1. fluorinated monoclinic ZrO2(-111) surface at a F coverage of 18.0 nm⁻², reaction ZrCl3* + F* + HCl(g) → ZrCl4* + HF(g) at a top Zr atom (originally bonded to already come out onto the surface, 6.4 Å from its site, and has 6 F), in a rebuilt form of the surface, 1.33 nm² cell: rev-vdW-DF2//r2SCAN+rVV10 (remark: not checked against measurements; a state may be metastable; the surface has many rebuilt forms, and lower ones may exist; the surface is metastable, as it has a lower form) reaction energy of the ligand's uptake 0.51 eV
2. splitting of CH2CO* into co-products CH2* and CO* on the (211) face of rhodium: rev-vdW-DF2 (remark: this method missed its lab check) transition-state energy relative to the adsorbed reactant 0.35 eV, apparent activation energy relative to the gas-phase reactant -1.75 eV
3. B1 yttrium arsenide, r2SCAN structure: HSE06 + Boltzmann transport with a constant mean free path (remark: not checked against measurements) transverse ordinary magnetoresistance Δρ/ρ0 (three-axis mean, B × mean free path = 100 T·nm) 3.0 %, transverse ordinary magnetoresistance Δρ/ρ0 (three-axis mean, B × mean free path = 1000 T·nm) 150 %, longitudinal orbital MR (three-axis average, field × mean free path = 100 T nm) 0.23 %, longitudinal orbital MR (three-axis average, field × mean free path = 1000 T nm) 1.9 %
4. (100) LiF, reaction Li* + F* + HCl(g) → LiCl* + HF(g) at a top Li atom (originally bonded to 5 F), 1.18 nm² cell: RPBE//r2SCAN+rVV10 (remark: not checked against measurements) reaction energy of the ligand's uptake 0.45 eV
5. aqueous conversion of [Hf(H3SiO4)(OH)(H2O)5]²⁺ (distorted pentagonal bipyramidal, singlet, ligand bound by 1 O, protonated at O ×3) to [Hf(H3SiO4)(OH)(H2O)6]²⁺ (dodecahedral, singlet, ligand bound by 1 O, protonated at O ×3), balanced by liquid water; ligand, in any protonation state: silicate: PBE0-D3(BJ)/SMD//B3LYP-D4 with no outer waters (remark: not checked against measurements) standard Gibbs free energy change at 25 °C 16.2 kJ/mol
6. In-Ga-Zn oxide (amorphous, 5:1:6 metal atomic ratio), Zn atom (bonded to 4 O; 3.53 Å from the defect) at an O vacancy holding two H (charge +2; as one H on metal and a hydroxyl; the missing O was bonded to 2 In and 1 Ga; nearest metals Ga at 1.7 Å, In at 2.1 Å, Zn at 3.2 Å, In at 3.3 Å and Zn at 3.4 Å): r²SCAN (remark: not checked against measurements; a learned potential made the glass; without the cell's charged background, about 0.2 eV higher per unit of positive charge; with the core hole its sign may differ) Zn 1s binding energy shift in the initial-state approximation, relative to the Zn mean in the pristine film 0.30 eV, initial-state Zn 1s core-level binding energy shift relative to the same atom in the defect-free structure 0.10 eV
7. antipolar orthorhombic (Pbca) ZrO2 doped with 37.5 cat.% Sn, stress-free, one quasi-random Zr20Sn12O64 cell: r2SCAN+rVV10 effective coordination number (ECN) of Sn 6.8, average bond length of Sn 2.131 angstrom, effective coordination number (ECN) of Zr 6.8, average bond length of Zr 2.148 angstrom, effective coordination number (ECN) of O 3.5, average bond length of O 2.140 angstrom
8. densified amorphous SiO2, reaction Si-O + H2O → Si-OH + H-O of one molecule with one Si-O bond, at one 1.63 Å bond picked as typical, with the attacked Si bonded to 4 O, and the leaving O to 2 Si at an angle of 131° to the bond: transition-state theory on r2SCAN+rVV10 (remark: not checked against measurements; the glass is a bond-switching model; other bonds change too; may be several orders of magnitude too high; includes the molecule's move from another atom, where it may react more easily; the attacked bond doesn't fully break; no tunnelling or back reaction) log10 of the rate constant in s⁻¹ from the pre-reaction complex at 25 °C -14.6
9. Si30C10O55H30 supercell representing OSG (SiCOH) with 1 terminal methyl per 3 Si, reaction Si-CH3 + HF → Si-F + CH4 of one molecule with one Si-CH3 bond, at one 1.83 Å bond picked as typical, with the attacked Si bonded to 3 O and 1 C, and the leaving C to 3 H and 1 Si at angles of 110°, 110° and 112° to the bond: PBE0-D3(BJ) on r2SCAN+rVV10 geometries (remark: the glass is a bond-switching model) calculated Eg(Γ) before the molecule arrives 7.95 eV, calculated Eg(Γ) of the cell in the reactant complex 8.00 eV, calculated transition-state band gap at Γ 7.97 eV, calculated zone-center band gap of the reacted supercell 7.94 eV
10. gas-phase reaction GaMe(OMe)2 → Ga(OMe)2 + Me: ωB97M(2)//PBE0-D3(BJ) (remark: not checked against measurements) ΔH_diss(298 K) of the bond 325.5 kJ/mol
11. Si0.5Ge0.5(100)-(2×1) with the dangling bond of each dimer atom saturated by one H, SiHCl3 adsorbed, 1.22 nm² cell: r2SCAN+rVV10 (remark: one random arrangement of the alloy) nearest-neighbour distance from the molecule's Si to surface H 2.97 angstrom
12. decomposition of surface-bound CH3CH2CH2 to surface-bound CH3CHCH2 and hydrogen adatom on Ru(10-15): harmonic transition-state theory on rev-vdW-DF2 (remark: this method missed its lab check on barriers) log₁₀ of the forward rate constant kf (s⁻¹) at 200 °C 12.9, log₁₀ of the forward rate constant kf (s⁻¹) at 300 °C 12.9, log₁₀ of the forward rate constant kf (s⁻¹) at 400 °C 12.9, base-10 logarithm of the per-site reverse rate constant in s⁻¹ at 300 °C and unit coverages 6.8
13. appearance of Br⁺ from gaseous AlBr2I under electron impact (co-products: AlBrI + 2 e⁻): PBE0-D3(BJ)//ωB97X-D3(BJ) (remark: not checked against measurements) 0 K thermochemical threshold energy 15.80 eV
14. Ir(MeCp)(cod) adsorbed on Ir(211), cod: 1,5-cyclooctadiene: rev-vdW-DF2 change in zero-point energy upon adsorption -0.12 eV, net charge of the adsorbed species by Bader analysis -0.22 e, Δφ on adsorption at 1.82 nm² per adsorbate -0.99 eV, upper end of the adsorbate's harmonic vibrational spectrum 3073 cm^-1
15. palladium silicide (Pd2Si) [#189]: TASK (remark: not checked against measurements) a-axis ρ₀λ figure of merit in the constant-mean-free-path approximation 21.6 ×10⁻¹⁶ Ω m², product of bulk resistivity and electron mean free path for current along c, with constant mean free path 14.4 ×10⁻¹⁶ Ω m², direction-averaged ρ₀λ product (constant mean free path approximation) 18.5 ×10⁻¹⁶ Ω m²
16. amorphous InGaZnO4 of low density (5.53 g/cm³), O atom (bonded to 1 In, 1 Ga and 2 Zn; 3.09 Å from the defect) at interstitial H (charge -1; as H on metal; nearest metals Zn at 1.7 Å, Zn at 1.9 Å, Zn at 2.1 Å, Ga at 2.7 Å and Zn at 2.7 Å): LAK on r2SCAN geometries (remark: such values missed their lab check; a learned potential made the glass; usually not the lowest form at this charge) ¹⁷O NMR quadrupolar coupling parameter C_Q 2.01 MHz
17. diniobium nitride (Nb2N) [#162], vacancy-assisted Co migration, on Nb's site, paired with a vacancy of Nb: optB86b-vdW on r2SCAN geometries (remark: not checked against measurements) vacancy–solute binding energy, positive for attraction 0.47 eV
18. clean copper (111) surface, dicarbonyl(methylcyclopentadienyl)(nitrosyl)molybdenum adsorbed, 0.88 nm² cell: transition-state theory on rev-vdW-DF2//r2SCAN+rVV10 (remark: this method missed its lab check on desorption) Arrhenius parameter Ea of molecular desorption at 250 °C 0.68 eV, log10 of the molecular desorption rate constant in s⁻¹ at 150 °C 10.1, log10 of the molecular desorption rate constant in s⁻¹ at 250 °C 11.7, log10 of the molecular desorption rate constant in s⁻¹ at 350 °C 12.8
19. dissociation of adsorbed CH2CHCHC into CHCHCHC* and H* on Si-terminated t-WSi2(112) (tetragonal): harmonic transition-state theory on RPBE//rev-vdW-DF2 (remark: the surface itself rearranges) log₁₀ of the forward rate constant kf (s⁻¹) at 200 °C -1.8, log₁₀ of the forward rate constant kf (s⁻¹) at 300 °C 0.7, log₁₀ of the forward rate constant kf (s⁻¹) at 400 °C 2.6
20. Ga DB backed by three N atoms near the interface of SiO2 with the polar faces of Al0.25Ga0.75N, 0.6 Å into the Al0.25Ga0.75N from interface 1, the metal face, (0001), of Al0.25Ga0.75N against SiO2, total charge +1, reaction: Ga-H + H on an anion → bare Ga + H2: HISS (remark: one path at one site in one model; not checked against measurements) E_saddle w.r.t. isolated dangling bond (q = 0) + H2(g) + hole at the Al0.25Ga0.75N VB edge -3.30 eV, final-state energy relative to the isolated neutral dangling bond, gas-phase H2 and a hole at the Al0.25Ga0.75N VBM -3.54 eV
21. GaN(0001), with OH on three in four of the top Ga atoms and H2O on the rest, after adsorbing 5.7 HCl per nm², removal of one surface atom as GaCl3(g), 1.05 nm² cell: RPBE//r2SCAN+rVV10 (remark: not checked against measurements; a rebuilt layer, which a real surface needn't reach; an upper bound; the polar slab has an unscreened field; the starting surface has a lower form) energy cost of removal at the easiest site found, with any ligands abstracted from the surface 0.95 eV
22. bare TiN(100), C atom (bonded to H and 2 C) of intact adsorbed acetylacetone (enol), coverage 0.86 per nm²: r2SCAN ΔSCF on r2SCAN+rVV10 geometries (remark: its lab check passed, but had no case like this) C 1s core-level binding energy relative to EF (calibrated against one experimental peak) 284.55 eV
23. gaseous MoO2(Me-amd)2, name: bis(N,N'-dimethylacetamidinato)dioxomolybdenum: PBE0-D3(BJ)//ωB97X-D3(BJ) (remark: not checked against measurements) ionisation energy (vertical) 7.51 eV, adiabatic IE 7.23 eV, adiabatic electron affinity (rearranged anion) 0.87 eV, vertical detachment energy of the isomerized anion 1.73 eV
24. aqueous [AlBr(H2O)5]²⁺, octahedral, singlet: B3LYP-D4/C-PCM with 12 explicit outer waters ⟨d(Al–Br)⟩ 2.552 angstrom, mean Al–O(aqua) distance 1.908 angstrom, number of hydrogen bonds accepted from the solute by outer-shell water molecules 10, number of hydrogen bonds accepted from outer-sphere water molecules 1
25. the gas-phase dissociative ionization e⁻ + HfCp(NMe2) → HfCp + NMe2⁺ + 2 e⁻: PBE0-D3(BJ)//ωB97X-D3(BJ) (remark: not checked against measurements; a ground state's spin is unsure; the ion is taken intact, though it has a lower isomer) 0 K thermochemical threshold energy 12.46 eV
26. the gas-phase dissociative electron attachment e⁻ + CFCl2 → CFCl + Cl⁻: CCSD(T)//ωB97X-D3(BJ) (remark: not checked against measurements) 0 K thermochemical threshold energy -1.10 eV
27. atomic C adlayer on Al-terminated Al3Ti(110), 1.4 nm² cell: r2SCAN+rVV10//rev-vdW-DF2 (remark: not checked against measurements; the surface itself rearranges; at best metastable in rev-vdW-DF2; lies above a mixture of thinner and denser layers in rev-vdW-DF2) mean energy of formation per adsorbate from CH4(g) and H2(g) at 6.4 per nm² 2.13 eV
28. cadmium telluride (CdTe) [#216], (111) surface plane, 18.9 Å slab, with a stepped cut in a cell of 9.27 × 9.27 Å at 60°, on one of the slab's two faces, for the Cd atom 1.87 Å below the outermost atom: r²SCAN (remark: may depend on the slab's thickness) QTAIM atomic charge 0.66 e, nearest Cd–Te separation 2.879 angstrom
29. reaction Al(Me-amd)* → Al* + Me-amd* on Al-terminated θ-CuAl2(001) precovered with 8.2 N per nm², 1.46 nm² cell, Me-amd: N,N'-dimethylacetamidinate: harmonic transition-state theory on RPBE//rev-vdW-DF2 (remark: the surface itself rearranges; the layer rearranges into a higher form than its reference, and a lower one may exist; an adsorbed atom has sunk below the surface; the saddle has no imaginary mode on a rigid slab; the search may have missed a lower arrangement of the layer; may include a further rebuilding of the surface; the barrier may be too low, as DFT didn't follow the whole path; DFT didn't follow the whole path) base-10 logarithm of the per-site reverse rate constant in s⁻¹ at 300 °C and unit coverages 1.4
30. amorphous oxide of Ga and Zn in the atomic ratio 1:5, O atom (neighbours Zn at 1.83 Å (which has 3 O), Zn at 2.00 Å (4 O), Zn at 2.01 Å (4 O), Zn at 2.18 Å (4 O); 2.49 Å from the defect) at an O vacancy (charge +1; the missing O was bonded to 4 Zn; nearest metals Zn at 2.0 Å, Zn at 2.0 Å, Zn at 2.1 Å, Zn at 2.2 Å and Zn at 2.8 Å): LAK on r2SCAN geometries (remark: a learned potential made the glass; it may ionize in a larger cell; this form is never the stable one in HSE06) s contribution to the local spin moment in the PAW sphere 0.005 electrons, p component of the local spin magnetization in the PAW sphere 0.029 electrons
31. a free-standing (011) film of 5 cation layers cut from monoclinic (P21/c) ZrO2, bare: r2SCAN+rVV10 (remark: not checked against measurements) surface energy (mean of both faces) 1.95 J m⁻², E_rel (reference: bulk monoclinic P21/c) 923.0 meV per cation, magnitude of the vacuum-level offset between the two faces 0.38 eV
32. zinc-blende InAs [F-43m], vacancy on In's site, charge -3, no free-carrier scattering, 1e20 defects/cm³: HSE06 (partly with r2SCAN force constants) + T-matrix and Boltzmann transport (remark: the same calculation in r2SCAN missed its lab check on dopants that give free carriers; the defect's scattering is probably a little low; from a small supercell, whose images affect the defect strongly; a lower structure may have been missed; this charge state may not be the stable one) average rate of phonon scattering by defects at 0.5 THz 0.63 ns⁻¹, average rate of phonon scattering by defects at 1 THz 21 ns⁻¹, average rate of phonon scattering by defects at 1.5 THz 77 ns⁻¹, average rate of phonon scattering by defects at 2 THz 100 ns⁻¹